Task: estimate the DFT-PBEsol result for VGeSb (space group I4mm).
Answer: elastic Debye temperature 409.8 K

Task: estimate the DFT-PBEsol result for LaZnGa2 (space group R-3m).
Answer: elastic Debye temperature 303.1 K